First-principles data

Crystal  Space group  Theory  Remark  Result
Ti3Si4C7  R3m  r²SCAN  -  hole eff. mass (directional harmonic avg.) 0.746 mₑ
MgPb4Se5  C2/m  r²SCAN  -  hole eff. mass (directional harmonic avg.) 0.194 mₑ
InGaSe3  Cmc21  rVV10  -  hole eff. mass (directional harmonic avg.) 0.570 mₑ; Voigt–Reuss–Hill shear modulus 11.32 GPa; VRH Young's modulus 30.64 GPa; ν_VRH 0.353
As4In7P3  R3m  r²SCAN  -  hole eff. mass (directional harmonic avg.) 0.085 mₑ
Lu6S12W  R-3  r²SCAN  -  hole eff. mass (directional harmonic avg.) 0.530 mₑ
Cs2O4PTl  Imm2  AM05  doubtful  hole eff. mass (directional harmonic avg.) 3.074 mₑ
ClLiSeZn  R3m  HSE06  doubtful  hole eff. mass (directional harmonic avg.) 0.372 mₑ
RbSeTl  R3m  revTPSS  -  hole eff. mass (directional harmonic avg.) 0.922 mₑ
Al3AsSb2  Imm2  LDA  -  hole eff. mass (directional harmonic avg.) 0.206 mₑ; Voigt–Reuss–Hill shear modulus 35.20 GPa; VRH Young's modulus 88.66 GPa; ν_VRH 0.260; empirically predicted hardness H_V 5.315 GPa
AgGaSTe  Cc  r²SCAN  -  hole eff. mass (directional harmonic avg.) 0.269 mₑ; highest Γ-point phonon frequency of the simulation cell 326.2 1/cm
AuBiO2  C2/m  r²SCAN  doubtful  hole eff. mass (directional harmonic avg.) 1.570 mₑ
Al3As2Sb  I-4m2  LDA  -  hole eff. mass (directional harmonic avg.) 0.213 mₑ
Br5Cs2ITh  I4mm  vdW-DF-cx  doubtful  hole eff. mass (directional harmonic avg.) 1.272 mₑ
Cd7S4Se3  R3m  PBEsol  -  hole eff. mass (directional harmonic avg.) 0.270 mₑ; Voigt–Reuss–Hill shear modulus 16.39 GPa; VRH Young's modulus 44.85 GPa; elastic constant C11 80.20 GPa; elastic constant C12 48.33 GPa
K2TeI4  I4/mmm  LDA  doubtful  hole eff. mass (directional harmonic avg.) 1.811 mₑ
Cs2PtCl2Br2  Pmm2  PBEsol  doubtful  hole eff. mass (directional harmonic avg.) 4.089 mₑ